Calculated properties

MVS run on BaMgZn2 [R-3m, #166] finished: electronic DOS in a window of about ±0.4 eV centered on the Fermi energy = 0.652 states/eV per atom
HSE06 run on NbSi3C4 [Pm, #6] finished: electronic DOS in a window of about ±0.4 eV centered on the Fermi energy = 0.123 states/eV per atom
WC run on Ba2AgCu [P-1], neutral C interstitial, 32-atom cell finished: electronic DOS in a window of about ±0.4 eV centered on the Fermi energy = 0.654 states/eV per atom
BEEF-vdW run on Ba2LaZrO6 [C2/m, #12] finished: electronic DOS in a window of about ±0.4 eV centered on the Fermi energy = 0.957 states/eV per atom